First-principles data

When orthorhombic Cd4Al6O13 in Iba2 is calculated with r²SCAN, the net magnetic moment is 0.00 μB/atom.